Bi1 Sb1 Te3 (P2/m), chromium replacing bismuth, atomically ordered alloy by r2SCAN+rVV10 (remark: this charge state isn't settled) => nearest-neighbor Cr-Te distance (charge state 0) 2.80 angstrom, off-center distance of the Cr dopant, charge state 0 0.30 angstrom, nearest-neighbor Cr-Te distance (charge state -1) 2.83 angstrom, off-center distance of the Cr dopant, charge state -1 0.21 angstrom
α-arsenic telluride, chromium replacing arsenic, 4i Wyckoff site, 6 Te neighbours, mean distance 2.87 Å by DD-RSH-CAM => nearest-neighbor Cr-Te distance (charge state 0) 2.73 angstrom, off-center distance of the Cr dopant, charge state 0 0.18 angstrom, nearest-neighbor Cr-Te distance (charge state -1) 2.74 angstrom, off-center distance of the Cr dopant, charge state -1 0.09 angstrom